DFT results

At the PET-OMat-S (machine-learned potential) level, Si2N2O [Cmc21] (-1% biaxial strain in the (010) plane) shows a lowest zone-center optical phonon frequency (negative if imaginary) of 182.1 cm-1. According to r2SCAN, a free-standing 2D crystal of GaS (gallium sulfide) (fixed GaSe cell) has a lowest zone-center optical phonon frequency (negative if imaginary) of 72.28 cm-1.